The band of the O-H stretch of hydrogen-bonded OH bonded to Si (the higher in wavenumber of 2 such; one mode per cell) at the reacting site before the step Ge-O-H* + HfCl4 → Ge-O-HfCl3* + HCl (earlier: GeCl4 binds at O-H and loses Cl as HCl, then H2O replaces the grafted group's Cl with OH, releasing HCl (three times)) on α-cristobalite SiO2(101) with 4.9 single silanols per nm² (1.6 nm² cell) was studied in r2SCAN+rVV10, where its avg. bond length (stretching bonds) equals 0.971 Å, its interatomic force constant along the bond axis, from the Cartesian Hessian equals 45.0 eV/Å² and its H···O H-bond distance equals 1.96 Å.